| crystal | symmetry | case | theory | result |
|---|---|---|---|---|
| Ta$_{3}$Mo$_{5}$ | P4/mmm | - | HSE12s | electronic DOS in a window of about ±0.2 eV centered on the Fermi energy 0.409 states/eV per atom; G$_{Hill}$ 103.3 GPa; Hill-averaged Young's modulus 273.9 GPa; elastic constant C$_{11}$ 481.2 GPa; elastic constant C$_{12}$ 153.6 GPa; elastic constant C$_{13}$ 162.0 GPa |
| Ga6As3P2Sb | Cm | +3% uniaxial strain along [001] | PET-MAD-S 1.6 (machine-learned potential) | atomic volume 23.4 A^3/atom |